formula	symmetry	theory	remark	effective electron mass m$_{n}$* in the direction of largest mass [mₑ]
Sr$_{2}$MgH$_{4}$F$_{2}$	No. 139	r²SCAN	or more	50
AlTa$_{8}$IO$_{25}$	No. 82	a calculation of effective masses (r²SCAN on HSE06's structure, without spin-orbit coupling)	or more	50
Ti$_{3}$SnO$_{8}$	No. 115	a calculation of effective masses (r²SCAN on HSE06's structure, without spin-orbit coupling)	or more	50
Ti3GeO8	P-4m2	a calculation of effective masses (r²SCAN on HSE06's structure, without spin-orbit coupling)	or more	50